Calculations on the reaction Rh(acac)(CO)2(g) + 6 H2O(g) → Rh(s) + 3 CO2(g) + 4 CO(g) + 19/2 H2(g) (acac: acetylacetonate) with RPBE//rev-vdW-DF2 (remark: this method missed its lab check, putting depositions too far uphill) yield a reaction energy from total electronic energies of 6.53 eV, a reaction free energy at 200 °C with each gas at 1 bar of -1.03 eV, a reaction free energy at 300 °C with each gas at 1 bar of -2.19 eV and a reaction free energy at 400 °C with each gas at 1 bar of -3.37 eV.
With RPBE//rev-vdW-DF2, we obtain for the reaction Ir(C2H4)2(acac)(g) + 5/2 H2(g) → Ir(s) + 2 C2H4(g) + 2 CO(g) + 3 CH4(g) (acac: acetylacetonate) (remark: this method missed its lab check, putting depositions too far uphill) a reaction energy from total electronic energies of -1.39 eV, a reaction free energy at 200 °C with each gas at 1 bar of -4.16 eV, a reaction free energy at 300 °C with each gas at 1 bar of -4.74 eV and a reaction free energy at 400 °C with each gas at 1 bar of -5.30 eV.
With rev-vdW-DF2, we obtain for the reaction RuF5(g) + 5/2 CH3CH(CH3)OH(g) → Ru(s) + 5/2 CH3C(CH3)O(g) + 5 HF(g) (remark: this method missed its lab check, putting depositions too far uphill) a reaction energy from total electronic energies of -2.56 eV, a reaction free energy at 200 °C with each gas at 1 bar of -5.59 eV, a reaction free energy at 300 °C with each gas at 1 bar of -6.16 eV and a reaction free energy at 400 °C with each gas at 1 bar of -6.73 eV.
Calculations on the reaction Ta(CH3)3Cl2(g) + 5 Al(CH3)3(g) → Al3Ta(s) + 3/2 Al(CH3)2Cl(g) + 1/2 AlCl(g) + 15 CH3(g) with RPBE//rev-vdW-DF2 (remark: this method missed its lab check, putting depositions too far uphill) yield a reaction energy from total electronic energies of 23.29 eV, a reaction free energy at 200 °C with each gas at 1 bar of 15.07 eV, a reaction free energy at 300 °C with each gas at 1 bar of 13.62 eV and a reaction free energy at 400 °C with each gas at 1 bar of 12.20 eV.
With r2SCAN+rVV10//rev-vdW-DF2, we obtain for conversion of one Mo(CH2CHCH2)4(g) with 2 CH3CH2OH(g) to Mo(s), releasing 4 CH3CHCH2(g) and 2 CH3CHO(g) (remark: this method missed its lab check, putting depositions too far uphill) a reaction energy from total electronic energies of -0.11 eV, a reaction free energy at 200 °C with each gas at 1 bar of -3.39 eV, a reaction free energy at 300 °C with each gas at 1 bar of -4.01 eV and a reaction free energy at 400 °C with each gas at 1 bar of -4.62 eV.
Calculations on the reaction 11/3 CoAl(s) + Co(CO)3(NO)(g) → 4/3 Al2O3(s) + AlN(s) + 14/3 Co(s) + 3 C(s) with rev-vdW-DF2 (remark: this method missed its lab check, putting depositions too far uphill) yield a reaction energy from total electronic energies of -15.16 eV, a reaction free energy at 200 °C with each gas at 1 bar of -13.40 eV, a reaction free energy at 300 °C with each gas at 1 bar of -13.04 eV and a reaction free energy at 400 °C with each gas at 1 bar of -12.68 eV.
With optB88-vdW//rev-vdW-DF2, we obtain for the reaction Ir(CH2CHCH2)3(g) + AlCl3(g) + 3 H2(g) → IrAl(s) + 9/2 C2H4(g) + 3 HCl(g) (remark: this method missed its lab check, putting depositions too far uphill) a reaction energy from total electronic energies of 1.12 eV, a reaction free energy at 200 °C with each gas at 1 bar of -0.95 eV, a reaction free energy at 300 °C with each gas at 1 bar of -1.39 eV and a reaction free energy at 400 °C with each gas at 1 bar of -1.83 eV.
Calculations on the reaction 3 Ir(C2H4)2Cp(g) + 1/2 Si2Cl6(g) + 3 H2(g) → Ir3Si(s) + 3 CpH(g) + 6 C2H4(g) + 3 HCl(g) with RPBE//rev-vdW-DF2 (remark: this method missed its lab check, putting depositions too far uphill) yield a reaction energy from total electronic energies of -0.47 eV, a reaction free energy at 200 °C with each gas at 1 bar of -4.98 eV, a reaction free energy at 300 °C with each gas at 1 bar of -5.89 eV and a reaction free energy at 400 °C with each gas at 1 bar of -6.77 eV.
Calculations on the reaction Co(acac)2(g) + 2 SiH2I2(g) → CoSi2(s) + 2 CH3CCH(g) + 2 HCHO(g) + 2 CO(g) + H2(g) + 4 HI(g) (acac: acetylacetonate) with rev-vdW-DF2 (remark: this method missed its lab check, putting depositions too far uphill) yield a reaction energy from total electronic energies of 9.34 eV, a reaction free energy at 200 °C with each gas at 1 bar of 2.78 eV, a reaction free energy at 300 °C with each gas at 1 bar of 1.60 eV and a reaction free energy at 400 °C with each gas at 1 bar of 0.42 eV.
Calculations on the reaction Ti(N(CH3)2)2Cl2(g) + 3 SiH4(g) → TiSi2(s) + 2 CH3NCH2(g) + SiCl2(g) + 7 H2(g) with r2SCAN+rVV10//rev-vdW-DF2 (remark: this method missed its lab check, putting depositions too far uphill) yield a reaction energy from total electronic energies of 4.72 eV, a reaction free energy at 200 °C with each gas at 1 bar of 0.68 eV, a reaction free energy at 300 °C with each gas at 1 bar of -0.04 eV and a reaction free energy at 400 °C with each gas at 1 bar of -0.77 eV.
With rev-vdW-DF2, we obtain for the reaction 2 Ni(CH2CHCH2)Cp(g) + 1/2 Si2Cl6(g) + 7/2 H2(g) → Ni2Si(s) + 2 CpH(g) + 2 CH3CHCH2(g) + 3 HCl(g) (remark: this method missed its lab check, putting depositions too far uphill) a reaction energy from total electronic energies of -1.41 eV, a reaction free energy at 200 °C with each gas at 1 bar of -2.23 eV, a reaction free energy at 300 °C with each gas at 1 bar of -2.46 eV and a reaction free energy at 400 °C with each gas at 1 bar of -2.68 eV.
With r2SCAN+rVV10//rev-vdW-DF2, we obtain for the reaction Ni(acac)2(g) + 4 SiH2Cl2(g) → NiSi2(s) + 2 CH3C(O)CHCCH2(g) + 2 SiCl2(g) + H2(g) + 4 HCl(g) + 2 H2O(g) (acac: acetylacetonate) (remark: this method missed its lab check, putting depositions too far uphill) a reaction energy from total electronic energies of 9.21 eV, a reaction free energy at 200 °C with each gas at 1 bar of 4.48 eV, a reaction free energy at 300 °C with each gas at 1 bar of 3.56 eV and a reaction free energy at 400 °C with each gas at 1 bar of 2.64 eV.
With RPBE//rev-vdW-DF2, we obtain for the reaction Ti(C6H6)2(g) + AlH3(N(CH3)3)(g) → TiAl(s) + 11/6 C6H6(g) + N(CH3)3(g) + CH4(g) (remark: this method missed its lab check, putting depositions too far uphill) a reaction energy from total electronic energies of -2.62 eV, a reaction free energy at 200 °C with each gas at 1 bar of -3.60 eV, a reaction free energy at 300 °C with each gas at 1 bar of -3.84 eV and a reaction free energy at 400 °C with each gas at 1 bar of -4.08 eV.
With optB88-vdW//rev-vdW-DF2, we obtain for the reaction 4 Ru(acac)3(g) + 26 Al(CH3)2Cl(g) + 12 H2(g) → Ru4Al13(s) + 13 Al(CH3)Cl2(g) + 6 CH3CCC(CH3)O(g) + 6 CH3CHO(g) + 6 CH3CCH(g) + 39 CH3(g) + 12 H2O(g) (acac: acetylacetonate) (remark: this method missed its lab check, putting depositions too far uphill) a reaction energy from total electronic energies of 85.63 eV, a reaction free energy at 200 °C with each gas at 1 bar of 52.62 eV, a reaction free energy at 300 °C with each gas at 1 bar of 46.38 eV and a reaction free energy at 400 °C with each gas at 1 bar of 40.22 eV.
Calculations on the reaction 3 Rh(C2H4)2Cp(g) + 2 Si2H6(g) → Rh3Si4(s) + 3 CpH(g) + 6 C2H4(g) + 9/2 H2(g) with rev-vdW-DF2 (remark: this method missed its lab check, putting depositions too far uphill) yield a reaction energy from total electronic energies of -4.93 eV, a reaction free energy at 200 °C with each gas at 1 bar of -10.57 eV, a reaction free energy at 300 °C with each gas at 1 bar of -11.67 eV and a reaction free energy at 400 °C with each gas at 1 bar of -12.76 eV.
Calculations on the reaction 3 IrH(PF3)4(g) + 5 SiH4(g) → Ir3Si5(s) + 12 PF3(g) + 23/2 H2(g) with rev-vdW-DF2 (remark: this method missed its lab check, putting depositions too far uphill) yield a reaction energy from total electronic energies of 0.19 eV, a reaction free energy at 200 °C with each gas at 1 bar of -10.96 eV, a reaction free energy at 300 °C with each gas at 1 bar of -13.04 eV and a reaction free energy at 400 °C with each gas at 1 bar of -15.11 eV.
Calculations on the reaction WOCl4(g) + 4 SiH3CH3(g) → WSi2(s) + 2 SiCl2(g) + CO(g) + 15/2 H2(g) + 3 CH3(g) with r2SCAN+rVV10//rev-vdW-DF2 (remark: this method missed its lab check, putting depositions too far uphill) yield a reaction energy from total electronic energies of 9.10 eV, a reaction free energy at 200 °C with each gas at 1 bar of 3.02 eV, a reaction free energy at 300 °C with each gas at 1 bar of 1.95 eV and a reaction free energy at 400 °C with each gas at 1 bar of 0.87 eV.
Calculations on the reaction Ta((CH3)3CN)(N(CH3)2)3(g) + 2/3 Si3H8(g) → TaSi2(s) + CH3C(CH2)CH3(g) + 2 CH3NCH2(g) + 2 HCN(g) + 37/6 H2(g) with optB88-vdW//rev-vdW-DF2 (remark: this method missed its lab check, putting depositions too far uphill) yield a reaction energy from total electronic energies of 6.68 eV, a reaction free energy at 200 °C with each gas at 1 bar of -0.55 eV, a reaction free energy at 300 °C with each gas at 1 bar of -1.81 eV and a reaction free energy at 400 °C with each gas at 1 bar of -3.08 eV.
Calculations on the reaction Ru(acac)2(CO)2(g) + 4/3 Al(CH3)3(g) → RuAl(s) + 1/3 Al(acac)(CH3)2(g) + 5/3 CH3CCC(CH3)O(g) + 17/6 CO(g) + 5/2 CH4(g) + 5/6 H2O(g) (acac: acetylacetonate) with r2SCAN+rVV10//rev-vdW-DF2 (remark: this method missed its lab check, putting depositions too far uphill) yield a reaction energy from total electronic energies of 3.82 eV, a reaction free energy at 200 °C with each gas at 1 bar of -0.64 eV, a reaction free energy at 300 °C with each gas at 1 bar of -1.50 eV and a reaction free energy at 400 °C with each gas at 1 bar of -2.35 eV.
Calculations on the reaction 1/3 IrAl(s) + Al(CH3)2Cl(g) → 1/3 AlCl3(s) + 1/3 IrAl3(s) + 1/2 C(s) + 3/2 CH4(g) with rev-vdW-DF2 (remark: this method missed its lab check, putting depositions too far uphill) yield a reaction energy from total electronic energies of -1.32 eV, a reaction free energy at 200 °C with each gas at 1 bar of -1.18 eV, a reaction free energy at 300 °C with each gas at 1 bar of -1.15 eV and a reaction free energy at 400 °C with each gas at 1 bar of -1.12 eV.